Simulation summary

- gas-phase reaction Hf(MeCp)2Me(OMe) → Hf(MeCp)Me(OMe) + MeCp: r²SCAN-D4//PBE0-D3(BJ) (remark: not checked against measurements) bond dissociation enthalpy, ΔH_298 366.8 kJ mol⁻¹
- gaseous CrF, name: chromium monofluoride: binary-encounter-Bethe (BEB) theory on Hartree-Fock orbitals with an ωB97M-V threshold (remark: not checked against measurements; Hartree-Fock's electronic state may differ from DFT's) kiz (Maxwellian, Te = 2 eV) 3.3e-16 m³/s, kiz (Maxwellian, Te = 3 eV) 1.8e-15 m³/s, kiz (Maxwellian, Te = 5 eV) 8.3e-15 m³/s, kiz (Maxwellian, Te = 10 eV) 3.5e-14 m³/s
- amorphous In-Ga-Zn oxide (In:Ga:Zn = 1:3:6), O atom (bonded to 2 Ga and 1 Zn; 3.08 Å from the defect) at an O vacancy (charge 0; the missing O was bonded to 1 In, 1 Ga and 1 Zn; nearest metals Ga at 1.7 Å, In at 1.8 Å, Zn at 2.5 Å, Zn at 3.3 Å and Zn at 3.5 Å): DFT-r2SCAN (remark: such values missed their lab check; a learned potential made the glass) nuclear quadrupole coupling constant C_Q of ¹⁷O 5.41 MHz, asymmetry parameter of the nuclear quadrupole interaction 0.60
- BHF2 adsorbed on Mo(321): r²SCAN+rVV10//rev-vdW-DF2 (remark: the same calculation in rev-vdW-DF2 missed its lab check) adsorption energy, with more negative values meaning stronger binding -1.41 eV, formation energy relative to HF(g), BH3(g) and H2(g) -4.42 eV
- Hf0.5Zr0.5O2 in the antipolar Pbca structure, dual-substituted on the cation sublattice with 12.5% In and 12.5% Ta, zero pressure, one Hf12Zr12In4Ta4O64 SQS: DFT (LDA) (remark: not checked against measurements) shortest axis of the pseudocubic unit cell 4.959 Å, intermediate axis length of the pseudocubic unit cell 5.015 Å, longest pseudocubic lattice constant 5.183 Å
- the reaction Hf(NH2)I4* → Hf(NH)I4* + H* on Hf/N-terminated HfN(100): rev-vdW-DF2 (remark: the program warned about an electronic state) breaking N-H bond distance at the TS 1.43 Å, rigid-slab imaginary frequency at the first-order saddle point, given as a positive number 1391 cm⁻¹, Bader charge on the adsorbate in the transition state (net) -1.02 e, E_ZPE(TS) − E_ZPE(IS) -0.15 eV
- gas-phase reaction Ir(iPr-amd)(chd) → Ir(iPr-amd) + chd, chd: 1,3-cyclohexadiene, iPr-amd: N,N'-diisopropylacetamidinato: a collision-limit estimate on ωB97M-V//PBE0-D3(BJ) (remark: not checked against measurements) log10(k∞,max/s⁻¹) at 200 °C -24.0, log10(k∞,max/s⁻¹) at 300 °C -16.2, log10(k∞,max/s⁻¹) at 400 °C -10.8
- amorphous mixed oxide of indium, gallium and zinc in the atomic proportions 1:3:2, Ga atom (neighbours O at 1.84, 1.84 and 1.89 Å; H at 1.97 Å; nearest metal Ga at 2.85 Å; 1.79 Å from the defect) at an O vacancy holding one H (charge 0; as H on metal; the missing O was bonded to 3 Ga; nearest metals Ga at 1.8 Å, Ga at 1.8 Å, Ga at 2.0 Å, Ga at 3.5 Å and Zn at 3.5 Å): LAK on r²SCAN geometries (remark: not checked against measurements; a learned potential made the glass; it may ionize in a larger cell; the isotropic part lacks core polarization; this form is never the stable one in HSE06) ⁶⁹Ga Fermi-contact hyperfine constant 604 MHz, principal hyperfine parameter Aii(⁶⁹Ga), smallest by absolute value 569 MHz, principal value of A(⁶⁹Ga) with the second-largest magnitude 575 MHz, ⁶⁹Ga hyperfine principal value (largest in magnitude) 667 MHz